Simulation summary

Task: estimate the TM result for PbInTi4 [No. 38] (superlattice with a 1 + 1 repeat).
Answer: D(E) averaged from about 0.4 eV below to about 0.4 eV above EF 1.088 states/eV per atom

Q: What does r2SCAN give for AgCu2Br4 [P-42m]?
A: The D(E) averaged from about 0.4 eV below to about 0.4 eV above EF is 0.934 states/eV per atom.